amorphous indium-gallium oxide (1:2 In:Ga), O atom (bonded to 1 In and 2 Ga; 2.97 Å from the defect) at an O vacancy (charge +2; the missing O was bonded to 2 In and 1 Ga; nearest metals Ga at 2.1 Å, In at 2.2 Å, In at 2.4 Å, Ga at 2.9 Å and Ga at 3.4 Å) | HSE06 on r²SCAN geometries (remark: such values missed their lab check; a learned potential made the glass) | C_Q (e²qQ/h) of ¹⁷O 6.23 MHz
amorphous In-Ga-Zn oxide (In:Ga:Zn = 2:3:1), O atom (bonded to 1 In and 2 Ga; 2.71 Å from the defect) at an O vacancy holding one H (charge +1; as H on metal; the missing O was bonded to 2 Ga and 1 Zn; nearest metals Ga at 1.7 Å, Ga at 1.7 Å, Zn at 2.6 Å, Ga at 3.5 Å and Zn at 3.5 Å) | r2SCAN (remark: such values missed their lab check; a learned potential made the glass; includes a lasting rearrangement of the glass) | C_Q (e²qQ/h) of ¹⁷O 4.81 MHz | quadrupolar asymmetry 0.39
amorphous gallium-zinc oxide (5:1 Ga:Zn), O atom (bonded to 2 Ga and 1 Zn; 3.02 Å from the defect) at an O vacancy (charge 0; the missing O was bonded to 3 Ga; nearest metals Ga at 1.5 Å, Ga at 1.5 Å, Ga at 2.4 Å, Ga at 2.9 Å and Ga at 3.3 Å) | HSE06 on r²SCAN geometries (remark: such values missed their lab check; a learned potential made the glass) | C_Q (e²qQ/h) of ¹⁷O 6.52 MHz
amorphous indium gallium zinc oxide with an atomic ratio of In:Ga:Zn = 2:1:3, O atom (bonded to 2 In and 2 Zn at 2.00 to 2.18 Å), quenched sample no. 6, free of defects | LAK on r²SCAN geometries (remark: such values missed their lab check; a learned potential made the glass) | C_Q (e²qQ/h) of ¹⁷O 1.62 MHz
a-InGaZnO$_{4}$ model prepared by cooling at 3 K/ps, O atom (neighbours Ga at 1.87 Å (which has 4 O), In at 2.15 Å (6 O), In at 2.16 Å (4 O); 2.44 Å from the defect) at interstitial H (charge -1; as H on metal; nearest metals Ga at 1.8 Å, In at 1.9 Å, Ga at 2.6 Å, In at 2.8 Å and Zn at 3.5 Å) | HSE06 on r²SCAN geometries (remark: such values missed their lab check; a learned potential made the glass; usually not the lowest form at this charge; includes a lasting rearrangement of the glass) | C_Q (e²qQ/h) of ¹⁷O 3.95 MHz | quadrupolar asymmetry 0.68
amorphous indium gallium zinc oxide with an atomic ratio of In:Ga:Zn = 1:4:1, O atom (bonded to 1 In and 2 Ga; to 3 Ga without the defect; 3.50 Å from the defect) at interstitial H (charge +1; as a hydroxyl; nearest metals Ga at 2.4 Å, Ga at 2.6 Å, In at 2.6 Å, Zn at 2.8 Å and In at 3.3 Å) | LAK on r²SCAN geometries (remark: such values missed their lab check; a learned potential made the glass; includes a lasting rearrangement of the glass) | C_Q (e²qQ/h) of ¹⁷O 5.12 MHz
amorphous gallium-zinc oxide (1:2 Ga:Zn), O atom (bonded to 2 Ga and 1 Zn; 3.73 Å from the defect) at an O vacancy holding two H (charge 0; as two H on metals; the missing O was bonded to 4 Zn; nearest metals Zn at 1.6 Å, Zn at 1.8 Å, Zn at 2.3 Å, Zn at 2.6 Å and Zn at 3.4 Å) | LAK on r²SCAN geometries (remark: such values missed their lab check; a learned potential made the glass) | C_Q (e²qQ/h) of ¹⁷O 4.29 MHz
non-crystalline Ga$_{2}$O$_{3}$, O atom (bonded to 3 Ga; 2.50 Å from the defect) at interstitial H (charge -1; as a hydroxyl; nearest metals Ga at 2.4 Å, Ga at 2.4 Å, Ga at 2.5 Å, Ga at 3.0 Å and Ga at 3.2 Å) | HSE06 on r²SCAN geometries (remark: such values missed their lab check; a learned potential made the glass; metals trap two of the electrons) | C_Q (e²qQ/h) of ¹⁷O 4.18 MHz
amorphous indium-zinc oxide (2:1 In:Zn), O atom (bonded to 1 In and 2 Zn; 3.97 Å from the defect) at interstitial H (charge +1; as a hydroxyl; nearest metals In at 2.6 Å, In at 2.6 Å, In at 2.7 Å, Zn at 2.8 Å and Zn at 2.9 Å) | HSE06 on r²SCAN geometries (remark: such values missed their lab check; a learned potential made the glass) | C_Q (e²qQ/h) of ¹⁷O 5.36 MHz
amorphous Ga-Zn oxide (Ga:Zn = 1:1), O atom (bonded to 1 Ga and 3 Zn; 3.30 Å from the defect) at interstitial H (charge -1; as a hydroxyl; nearest metals Zn at 2.4 Å, Ga at 2.5 Å, Ga at 2.6 Å, Zn at 2.6 Å and Ga at 2.9 Å) | r2SCAN (remark: such values missed their lab check; a learned potential made the glass; metals trap two of the electrons) | C_Q (e²qQ/h) of ¹⁷O -1.61 MHz | quadrupolar asymmetry 0.85
amorphous Ga-Zn oxide (Ga:Zn = 2:1), O atom (bonded to 2 Ga and 1 Zn at 1.84 to 1.94 Å), defect-free, quenched sample 8 | LAK on r²SCAN geometries (remark: such values missed their lab check; a learned potential made the glass) | C_Q (e²qQ/h) of ¹⁷O 4.11 MHz
amorphous In-Zn oxide (In:Zn = 5:1), O atom (bonded to 2 In and 1 Zn at 1.84 to 2.07 Å), defect-free, quenched sample 4 | r²SCAN with semicore states (remark: such values missed their lab check; a learned potential made the glass) | C_Q (e²qQ/h) of ¹⁷O 4.06 MHz